When TiSnS2 (P3m1) is calculated with r2SCAN+rVV10, the Ti 3d contribution to N(E_F) in states per eV per Ti atom is 1.43, the Sn 5s contribution to N(E_F) in states per eV per Sn atom is 0.076, the Sn 5p contribution to N(E_F) in states per eV per Sn atom is 0.48 and the S 3p contribution to N(E_F) in states per eV per S atom is 0.12.

We ran r²SCAN on orthorhombic ordered TaW1.5Mo0.5 (Cmmm, No. 65) and found that its Ta 5d contribution to N(E_F) in states per eV per Ta atom is 0.28, its W 5d contribution to N(E_F) in states per eV per W atom is 0.37 and its Mo 4d contribution to N(E_F) in states per eV per Mo atom is 0.22.

We ran r²SCAN on tetragonal Ca2IrAuC (P4/mmm, No. 123) and found that its Ca 3d contribution to N(E_F) in states per eV per Ca atom is 0.23, its Ir 5d contribution to N(E_F) in states per eV per Ir atom is 0.30, its Au 5d contribution to N(E_F) in states per eV per Au atom is 0.028 and its C 2p contribution to N(E_F) in states per eV per C atom is 0.22.

When orthorhombic V3Sn (Cmcm, No. 63) is calculated with r²SCAN, the V 3d contribution to N(E_F) in states per eV per V atom is 0.92, the Sn 5s contribution to N(E_F) in states per eV per Sn atom is 0.006 and the Sn 5p contribution to N(E_F) in states per eV per Sn atom is 0.15.